According to HISS, chlorine incorporated in place of oxygen in a low-density amorphous InGaZnO4 network (mass density 4.75 g/cm³) (nearest neighbors of the original O atom: Ga (1.88 Å), In (2.10 Å), In (2.22 Å), Zn (2.48 Å)) (remark: a learned potential made the glass; not checked against measurements; one site in one model; may include the glass's own relaxation; includes a lasting rearrangement of the glass) has an E_c − ε(+1/−1) of 0.18 eV.